Simulation summary

When Sn2SeTe3 [P3m1] is calculated with r2SCAN meta-GGA, the electronic density of states near the Fermi level (within about 0.2 eV) is 0.493 states/eV per atom.
When hexagonal Bi₂CuNi₃ [P6̄m2] is calculated with DFT-LDA, the cell volume per atom is 15 Å³ per atom.